| Crystal | Space group | Case | Method | Remark | Result |
|---|---|---|---|---|---|
| baddeleyite (ZrO2) | - | N_{O}–C_{O} center, charge +2, spin 1/2, on the O site with 3 Zr at a mean 2.09 Å and the O site with 3 Zr at a mean 2.09 Å, about C1 symmetry, nucleus: O with 4 Zr at 2.12 to 2.37 Å, 3.53 Å from the atom with the most spin | DD-PBE0 on HSE06 geometries | - | isotropic ¹⁷O hyperfine constant A_iso -5.08 MHz; ¹⁷O anisotropic HFCC A_aniso (A∥ = A_iso + 2A_aniso) -1.57 MHz; quadrupolar coupling constant χ of oxygen-17 -0.58 MHz; Voronoi spin population of the atom 0.011 electrons |
| alpha-Al2O3 | R-3c, No. 167 | Pd_{Al} center, charge -1, spin 1, about C3 symmetry, nucleus: O with 4 Al at 1.82 to 2.01 Å, 4.22 Å from the atom with the most spin, mean of 3 alike | PBEsol on HSE06 geometries | - | isotropic ¹⁷O hyperfine constant A_iso -2.61 MHz; ¹⁷O anisotropic HFCC A_aniso (A∥ = A_iso + 2A_aniso) -0.62 MHz; Voronoi spin population of the atom 0.007 electrons |
| ferroelectric orthorhombic HfO2 | - | Zr_{Hf} center, charge -1, spin 1/2, about C1 symmetry, nucleus: O with 2 Hf at 2.02 to 2.07 Å and 1 Zr at 2.16 Å, 2.16 Å from the atom with the most spin | HSE06 | the electron may be partly the host's own | isotropic ¹⁷O hyperfine constant A_iso 4.14 MHz; ¹⁷O anisotropic HFCC A_aniso (A∥ = A_iso + 2A_aniso) -1.84 MHz; quadrupolar coupling constant χ of oxygen-17 1.42 MHz; EFG asymmetry parameter η 0.30; Voronoi spin population of the atom 0.038 electrons; s contribution to the site's PAW-sphere spin magnetisation -0.001 electrons |